crystal & symmetry & system & method & remark & result \\
\hline
B4 zinc oxide & - & substitutional Er impurity at the Zn site, with the pure elements as reservoirs & r2SCAN with HSE06 band edges & the guest's 4f shell is frozen; not checked against measurements & formation energy with Fermi level in mid gap -4.91 eV; most stable charge with Fermi level in mid gap 1 e \\
amorphous In-Ga-Zn oxide (In:Ga:Zn = 3:1:1) & - & In atom (bonded to 5 O at 2.07 to 2.32 Å), defect-free, quenched sample 4 & LAK on r2SCAN geometries & such values missed their lab check, which had only other elements; a learned potential made the glass; the sign means little, as η is near 1 & quadrupole coupling C_Q of ¹¹⁵In 197 MHz \\
gaseous MoO(Me-amd) & - & name: (N,N'-dimethylacetamidinato)oxomolybdenum & ωB97M-V without VV10//ωB97X-D3(BJ) & - & dipole moment 6.31 D \\
bilayer of α-In2Se3-type Ga2Se3 (fourfold side up) on α-In2Se3-type Ga2Se3 (fourfold side down) in AbBcA BcAaB stacking & - & sites lettered from the bottom, anions in capitals & rev-vdW-DF2 with spin-orbit coupling & not checked against measurements & valence band maximum relative to the vacuum above (at 0.33 of the way from Γ to M) -5.031 eV; share of the valence band maximum on layer 1 from the bottom 50 %; share of the valence band maximum on layer 2 from the bottom 50 %; conduction band minimum relative to the vacuum above (at Γ) -4.341 eV; share of the conduction band minimum on layer 1 from the bottom 50 %; share of the conduction band minimum on layer 2 from the bottom 50 % \\
product complex of the gas-phase protolysis Ni(CH2CHCH2)Cp + CH3OH → Ni(CH3O)Cp + CH3CHCH2 & - & singlet & ωB97X-D3(BJ) & - & H-C distance (bond that the reaction forms) 1.10 Å; H-C Mayer bond order (bond that the reaction forms) 0.95 \\
vacuum-separated ZrO2 (101) slab containing 8 cation planes and constructed from the non-centrosymmetric orthorhombic structure (space group Pca2_1) & - & polar axis c, 1×2 cell, with 1 × (F⁻ added on the positive face and O replaced by F on the negative face) per 74 Å² cell & r2SCAN+rVV10 & not checked against measurements & change from the bulk in the spacing between cation layers 7 and 8 (counted from the polarization's positive face) -10.6 % \\
CH2 adsorbed on Si-terminated PtSi(011) (axes b < a < c) & - & - & RPBE//rev-vdW-DF2 & the same calculation in rev-vdW-DF2 missed its lab check & formation energy (against CH4(g) and H2(g)) 1.31 eV \\
bare, distorted (100) surface of cubic TaN & - & C atom (bonded to H and 2 C, and to Ta of the surface; C-C 1.40 to 1.43 Å, C-surface Ta 2.74 Å) of intact adsorbed aniline, coverage 0.65 per nm² & RPBE ΔSCF on r2SCAN+rVV10 geometries & its lab check passed, but had no case like this; the thin slab distorts; the surface is metastable, as it has a lower form; the slab is probably too thin, so it may be 0.4 eV off & core-level C 1s binding energy (from the Fermi level, calibrated to one measured line) 284.55 eV \\
silicon nitride (Si3N4) & P6_3/m & β-Si3N4-type structure, in biaxial tension in (11-20), equal strains in the plane, free along its normal & DFT (PBEsol) & not checked against measurements; in r2SCAN an instability sets in before the peak; the crystal gives way abruptly & ideal biaxial strength (first peak of the true stress) 45.8 GPa; engineering biaxial strain at the peak stress 16.2 % \\
gas-phase reaction Al(iPr-amd)(CH3)2 → Al(CH3CH(CH3)NC(CH2)NCH(CH3)CH3)(CH3) + CH4 & - & iPr-amd: N,N'-diisopropylacetamidinate & r2SCAN+rVV10//PBE0-D3(BJ) & not checked against measurements & reaction enthalpy at 298 K 142.2 kJ/mol \\
gaseous PtF4 & - & name: platinum tetrafluoride & PBE0-D3(BJ)//ωB97X-D3(BJ) & not checked against measurements & vertical ionization energy 12.64 eV; adiabatic ionization energy 12.46 eV; vertical electron affinity 4.81 eV; adiabatic electron affinity 5.07 eV; anion vertical detachment energy 5.32 eV \\
the reaction CN* → C* + N* on W(110) & - & - & r2SCAN+rVV10//rev-vdW-DF2 & not checked against measurements & reaction energy (each species adsorbed separately) -0.75 eV \\